compound & space group & method & volume-normalised absorption cross-section of a small spherical particle in water over 400–700 nm [μm²/μm³] & volume-normalised absorption cross-section of a small spherical particle in water over 700–1350 nm [μm²/μm³] \\
\hline
Pt$_2$NiGe & Fmmm & r2SCAN & 11 & 2.9 \\
CaAgSi & Imm2 & r2SCAN & 9.9 & 5.3 \\
CoNiCu$_2$ & R3m & r2SCAN & 17 & 3.7 \\
Au$_4$ZnIn$_2$Sn$_3$ & P3m1 & r2SCAN & 9.9 & 2.5 \\
Ba$_2$Pt$_2$Sb & C2/c & r²SCAN+rVV10 & 17 & 4.9 \\
CoSeI & Pmmn & r²SCAN+rVV10 & 17 & 5.2 \\
Mg$_2$Ir$_5$GaB$_2$ & P4/mbm & r2SCAN & 15 & 8.6 \\
Zr$_4$AlSnN$_2$ & P$\bar{6}$m2 & r2SCAN & 13 & 6.0 \\
MoRu3 & P63/mmc & r2SCAN & 5.9 & 3.0 \\
GdScZn$_4$ & P6/mmm & r2SCAN & 24 & 6.0 \\
Mg$_2$WRh$_5$B$_2$ & P4/mbm & r2SCAN & 12 & 5.6 \\
Sr$_3$Ge$_2$Si$_2$ & C2/m & r2SCAN & 14 & 6.6 \\
Pd2Pt9In & P4/mmm & r2SCAN & 14 & 2.4 \\
Ca$_2$ZnGa$_3$ & Fmmm & r2SCAN & 25 & 3.6 \\
TiRhIn & P4/mmm & r2SCAN & 11 & 4.7 \\
BaPt2SbAs & P21/m & r2SCAN & 23 & 6.9 \\
Ca$_3$InO & Pm$\bar{3}$m & r2SCAN & 13 & 18 \\
Eu3Ta2N6 & I4/mmm & r2SCAN & 7.5 & 3.8 \\
Y8PtGe3Te4 & R-3m & r²SCAN+rVV10 & 13 & 6.8 \\
ScRu3Ga4 & Pmma & r2SCAN & 16 & 5.4 \\
Au3GaAl & Pmmn & r2SCAN & 14 & 3.4 \\
Sc2BiTe & Pbcm & r²SCAN+rVV10 & 14 & 6.8 \\
CuAu$_2$Zn & P4/mmm & r2SCAN & 28 & 0.64 \\
Ca$_3$Rh$_3$Ge$_8$ & C2/m & r2SCAN & 15 & 4.6 \\